Simulation summary

crystal & space group & theory & result & experimental value \\
\hline
As$_6$Ca$_3$UY$_2$ & C2/m & r²SCAN shifted to the HSE06 gap + SOC & refractive index n for 589 nm light polarised at 38° to the c axis 3.85; n (E ∥ b, λ = 589 nm) 4.03; RI at 589 nm (vibration direction 19° from a) 4.07 & - \\
In$_2$Mg$_7$ & P$\bar{3}$1m & r²SCAN & DOS at E$_F$ 0.33 per eV per atom & - \\
Bi$_2$O$_{12}$S$_3$ & R$\bar{3}$c & r²SCAN & E$_{hull}$ 40 meV per atom; atomisation energy per atom 4.22 eV per atom; crystallographic density D$_x$ 3.96 g/cm³; heat of formation with spin-orbit effects included -1.358 eV per atom & Bi2O12S3 (phase not stated): density 5.08 g/cm³, formation enthalpy -2544.3 kJ/mol (298 K) \\
CsO$_3$RbTi & C2/c & r²SCAN & per-atom electron population of the occupied O(2p) states 5.1; barycentre of the filled part of the O 2p band referenced to the valence band edge E$_v$ -1.52 eV & - \\